When a rearranged variant of OH/a-InGaZnO4 after 3.4 Cl-for-OH substitutions per nm² (surface area of 1.16 nm² per cell) is calculated with r2SCAN+rVV10 (remark: a rebuilt layer, which a real surface needn't reach; one patch of a glass that a learned potential made), the mean Bader charge before modification of surface Ga bonded to 1 Cl of the added atoms is 1.92 e, the q_Ga from Bader analysis, averaged over surface Ga with 1 bonded added Cl, after modification is 1.86 e, the mean d(Ga–O) of intact back bonds, pre-modification, surface Ga receiving 1 added Cl is 1.877 Å and the mean d(Ga–O) of intact back bonds, post-modification, surface Ga with 1 added Cl is 1.851 Å.
We ran r2SCAN+rVV10 on I-adsorbed Ag(111) (θ = 10.4 I/nm², initially adsorbate-free surface) (surface area of 0.86 nm² per cell) (remark: a rebuilt layer, which a real surface needn't reach) and found that its mean Bader charge before the modification, lifted surface Ag bonded to 4 I of the added atoms is -0.02 e, its mean Bader charge of lifted surface Ag bonded to 4 I from the added atoms, after modification is 0.31 e, its ⟨d_Ag–Ag⟩ of intact back bonds prior to surface modification (lifted surface Ag bearing 4 added I) is 2.882 Å and its ⟨d_Ag–Ag⟩ of intact back bonds on the modified surface (lifted surface Ag bearing 4 added I) is 3.001 Å.
When monolayer MoS2, after adsorbing 5.7 H per nm² (1.40 nm² cell) is calculated with r2SCAN+rVV10 (remark: this coverage is unstable against its neighbours, or a lower structure was missed), the mean Bader charge before modification of surface Mo bonded to 1 H of the added atoms is 1.33 e, the q_Mo from Bader analysis, averaged over surface Mo with 1 bonded added H, after modification is 1.36 e, the mean d(Mo–S) of intact back bonds, pre-modification, surface Mo receiving 1 added H is 2.403 Å and the mean d(Mo–S) of intact back bonds, post-modification, surface Mo with 1 added H is 2.435 Å.
When initially clean monoclinic HfO2(-111) with 6.9 HBr per nm² adsorbed (surface area of 1.31 nm² per cell) is calculated with r2SCAN+rVV10 (remark: a rebuilt layer, which a real surface needn't reach), the mean Bader charge before modification of surface Hf bonded to 1 Br of the added atoms is 2.69 e, the q_Hf from Bader analysis, averaged over surface Hf with 1 bonded added Br, after modification is 2.67 e, the mean d(Hf–O) of intact back bonds, pre-modification, surface Hf receiving 1 added Br is 2.163 Å and the mean d(Hf–O) of intact back bonds, post-modification, surface Hf with 1 added Br is 2.130 Å.
When N-adsorbed Cu(110) (θ = 1.4 N/nm², initially adsorbate-free surface) (surface area of 0.72 nm² per cell) is calculated with r2SCAN+rVV10, the mean Bader charge before modification of surface Cu bonded to 1 N of the added atoms is -0.01 e, the q_Cu from Bader analysis, averaged over surface Cu with 1 bonded added N, after modification is 0.23 e, the initial mean bond distance to back-bonded Cu neighbors, intact bonds, for surface Cu that takes up 1 added N is 2.484 Å and the post-modification average Cu–Cu back-bond distance (unbroken bonds) at surface Cu sites with 1 added N is 2.518 Å.
When AlN(10-10), with one NH2 on each top Al and one H on each top N, after adsorbing 2.2 HF per nm² (surface area of 0.93 nm² per cell) is calculated with r2SCAN+rVV10, the mean Bader charge before modification of surface N bonded to 1 H of the added atoms is -1.55 e and the q_N from Bader analysis, averaged over surface N with 1 bonded added H, after modification is -1.13 e.
We ran r2SCAN+rVV10 on α-cristobalite SiO2(101) with an initial single-silanol density of 4.9 nm⁻², following HCl adsorption at 0.6 nm⁻² (surface area of 1.63 nm² per cell) and found that its mean Bader charge before the modification, lifted surface O bonded to 1 H of the added atoms is -1.46 e and its mean Bader charge of lifted surface O bonded to 1 H from the added atoms, after modification is -1.19 e.
We ran r2SCAN+rVV10 on bare TiN(100) following hydrogen adsorption, 5.6 × 10¹⁴ cm⁻² H added (surface area of 0.71 nm² per cell) (remark: a rebuilt layer, which a real surface needn't reach) and found that its mean Bader charge before modification of surface N bonded to 2 H of the added atoms is -1.78 e, its q_N from Bader analysis, averaged over surface N with 2 bonded added H, after modification is -1.34 e, its mean d(N–Ti) of intact back bonds, pre-modification, surface N receiving 2 added H is 2.116 Å and its mean d(N–Ti) of intact back bonds, post-modification, surface N with 2 added H is 2.181 Å.